First-principles data

4H-carborundum, N–N defect pair (Nᵢ–N_C), 4H polytype, charge +1, Cs symmetry by PBEsol at r2SCAN's lattice => bond length N-C (at the defect) 1.380 Å, mean distance from N to 2 Si neighbours (for the defect's N nearest to Si) 1.851 Å
hydroxylated m-HfO₂(001) slab with 7.6 bridge-bonded OH per nm² of surface, N atom (bonded to 2 C and Hf; one of 2 alike) of intact adsorbed Hf(NMe2)4, coverage 0.95 per nm² by r2SCAN+rVV10 (remark: at best metastable, as a reacted form is lower) => bond length N-C 1.45 Å, bond length N-Hf 2.06 Å, height above the adsorbate-free surface's top heavy atom 2.7 Å
hydroxylated (111) surface of bixbyite-type In₂O₃ with a bridging OH coverage of 3.4 nm⁻², N atom (in C4H13N2Si; bonded to 2 C and Si, and to In of the surface) of the adsorbed product of the step O-H* + SiH(NMe2)3 → O-SiH(NMe2)2* + HNMe2, coverage 0.56 per nm² by r2SCAN+rVV10 (remark: the product may have lower forms) => bond length N-C 1.48 Å, bond length N-Si 1.81 Å, bond length N-In (to the surface) 2.44 Å, height above the adsorbate-free surface's top heavy atom 0.7 Å
OH-terminated amorphous SiO₂ (4.1 OH nm⁻²), N atom (in C6H18N3Sn; bonded to 2 C and Sn; one of 3 alike) of the adsorbed product of the step O-H* + Sn(NMe2)4 → O-Sn(NMe2)3* + HNMe2, coverage 0.69 per nm² by r2SCAN+rVV10 (remark: one small patch, and a learned potential made the glass; the surface is metastable, as it has a lower form; the product may have lower forms) => bond length N-C 1.46 Å, bond length N-Sn 2.00 Å, height above the adsorbate-free surface's top heavy atom -0.4 Å
bare β-Si3N4(0001), N atom (bonded to 2 C and Ti, and to Si of the surface; one of 3 alike) of intact adsorbed Ti(NMe2)4, coverage 0.67 per nm² by r2SCAN+rVV10 (remark: the surface is metastable, as it has a lower form; at best metastable, as a reacted form is lower) => bond length N-C 1.48 Å, bond length N-Ti 2.15 Å, bond length N-Si (to the surface) 1.86 Å, height above the adsorbate-free surface's top heavy atom 1.5 Å